DFT results

- BiSb3Se2Te4 (space group #6): PBE+D3 calculated energy gap 0.22 eV